Simulation summary

According to HSE06 ΔSCF on r²SCAN geometries, Sb on Ge's site next to Sn on Ge's site in diamond-cubic Ge (space group Fd-3m) (at the measured lattice, charge +1, atom: Sb with 3 Ge at 2.61 Å and 1 Sn at 2.76 Å, part of the defect) (remark: such values missed their lab check, which had only other elements; one k-point can split like atoms by about 0.3 eV) has a Sb 3d BE shift referenced to the antimony-on-germanium defect with charge +1 of -0.10 eV.
According to r²SCAN ΔSCF, an antimony–platinum defect pair (Sb_Si–Pt_Si) in diamond cubic Si (charge +1, atom: Sb with 3 Si at 2.50 to 2.56 Å and 1 Pt at 2.55 Å, part of the defect) (remark: such values missed their lab check, which had only other elements; one k-point can split like atoms by about 0.3 eV) has a Sb 3d BE shift referenced to the antimony-on-silicon defect with charge +1 of -0.55 eV, an initial-state term of ΔE_B(Sb 3d) (reference: Sb on the Si site, defect charge +1) of -0.48 eV and a final-state relaxation contribution to the Sb 3d BE shift (reference: Sb on the Si sublattice at charge +1) of -0.07 eV.
At the PBEsol ΔSCF on r²SCAN geometries level, an antimony–aluminum defect pair (Sb_Ge–Al_Ge) in rutile GeO₂ (space group P4₂/mnm) (charge 0, atom: Sb with 6 O at 1.93 to 1.97 Å, part of the defect) (remark: such values missed their lab check, which had only other elements) shows a Sb 3d BE shift referenced to the antimony-on-germanium defect with charge +1 of -0.41 eV.